DFT results

| crystal | space group | case | method | remark | result |
|---|---|---|---|---|---|
| InAl3P2Sb2 | P3m1 | neutral Al vacancy (next to 4 Sb), 32-atom cell | SCAN | doubtful: the moment doesn't fit the electron count, so bands are partly filled on this k-mesh | net spin magnetic moment per cell 0.708 μ_B; maximum atom-resolved spin moment 0.039 μ_B |
| TiNi9Zn2 | No. 123 | - | r²SCAN | - | N(E) within ~0.4 eV of E_F 0.722 states/eV per atom; spin polarisation near the Fermi level -54.02 %; maximum atom-resolved spin moment 0.513 μ_B |
| Ca2AsH | No. 129 | (100)-oriented surface, thickness t = 6.5 Å | r2SCAN+D3(BJ) | - | EA 1.6 eV |
| CoC4N2H4Cl2 | - | As substituting for C in a sheet, 1 in 8 | HSE | doubtful: the cell isn't fully relaxed | ionisation energy 5.2 eV |
| Zr3Ni4Si4 | No. 71 | - | BEEF-vdW | - | N(E) within ~0.4 eV of E_F 0.422 states/eV per atom |
| SrHfO3 | No. 148 | neutral Sr vacancy defect (VSr), periodic cell with 30 atoms | GGA-PBEsol | - | net spin magnetic moment per cell 1.998 μ_B; maximum atom-resolved spin moment 0.228 μ_B |
| HfVS4 | No. 164 | Sb substitutional on Hf (Sb_Hf), sublattice concentration 1/6 | r2SCAN+D3(BJ) | - | ΔE_sub 5.4 eV |
| Cr3Si-type Nb3Rh | - | Cd substitutional on Rh (CdRh), 12.5% Cd-doped | r²SCAN | - | unit-cell parameter a 5.162 angstrom; mean dopant–neighbour distance over the 12 closest atoms 2.934 angstrom; relative change in volume per atom 0.915 % |
| Hf3Ni4Si4 | No. 71 | Zr substitutional on Hf (ZrHf) (6-fold site), sublattice concentration 1/9 | HSE | - | ΔE_sub -0.4 eV |
| CoSn4 | No. 68 | (010)-oriented surface, thickness t = 11.5 Å | HSE | - | calculated electronic band gap 0.0 eV |
| ScAl2CNO | No. 166 | Ti substitutional on Sc (TiSc) (next to 6 C), sublattice concentration 1/6 | HSE | doubtful: the moment doesn't fit the electron count, so bands are partly filled on this k-mesh | calculated widest gap in the density of states around E_F 0.314 eV; calculated energy gap between occupied and unoccupied states 0.000 eV; net spin magnetic moment per cell 0.500 μ_B; maximum atom-resolved spin moment 0.303 μ_B |
| In3NPSb | No. 8 | - | GGA-PBEsol | - | N(E) within ~0.4 eV of E_F 0.148 states/eV per atom |
| Sb2S3 | No. 2 | Si substitutional on Sb (SiSb) (site 3 of 4), sublattice concentration 1/16 | rVV10 | - | ΔE_sub 0.4 eV |
| KTlCl2 | R3m | (11-20) surface, 8.7 Å film | r²SCAN | - | specific surface energy 0.2 J/m2 |
| LaScAu4In2 | No. 166 | Cd substitutional on Au (CdAu) (14-fold site), sublattice concentration 1/16 | GGA-PBEsol | - | ΔE_sub 0.6 eV |
| MgGa2Se2Te2 | P1 | Al substituting for Mg, 1 in 5 | GGA-PBEsol | - | calculated widest gap in the density of states around E_F 1.352 eV; calculated energy gap between occupied and unoccupied states 0.000 eV |